When hexagonal NbHfN$_{2}$ (space group P$\bar{6}$m2, no. 187) is calculated with PET-OMAD-S (machine-learned potential) (remark: without LO-TO splitting), the highest optical phonon frequency at Γ is 621 cm^-1.
We ran r2SCAN meta-GGA on AlB2-type ScB$_{2}$ (remark: without LO-TO splitting) and found that its highest optical phonon frequency at Γ is 759 cm^-1.
When tetragonal SnTiPb$_{2}$O$_{6}$ (space group I4mm, no. 107) is calculated with MACE-MPA-0 (machine-learned potential) (remark: without LO-TO splitting), the highest optical phonon frequency at Γ is 777 cm^-1.
When Cs2Ni3ZrF12 (space group R-3m) is calculated with PET-OMat-S (machine-learned potential) (remark: without LO-TO splitting), the highest optical phonon frequency at Γ is 579 cm^-1.
We ran PET-OMat-S (machine-learned potential) on monoclinic Hg$_{3}$Cd$_{3}$SeTe$_{5}$ (space group Cm, no. 8) (remark: without LO-TO splitting) and found that its highest optical phonon frequency at Γ is 148 cm^-1.
When anti-K2NiF4-type Ca$_{4}$Sb$_{2}$O is calculated with GGA-PBE (remark: without LO-TO splitting), the highest optical phonon frequency at Γ is 325 cm^-1.
When orthorhombic TaNaO$_{3}$ (space group Pnma, no. 62) (at 6 GPa) is calculated with GGA-PBEsol (remark: without LO-TO splitting), the highest optical phonon frequency at Γ is 960 cm^-1.
We ran GGA-PBEsol on a sheet of Mo2SSe3 (remark: without LO-TO splitting) and found that its highest optical phonon frequency at Γ is 414 cm^-1.